[r²SCAN] Ag1 Au4 Ca2 Sn3 (P-4m2): width of the hyperbolic region = 0.00 eV, mean ε2 over 800–2500 nm (interband only, no Drude term) = 29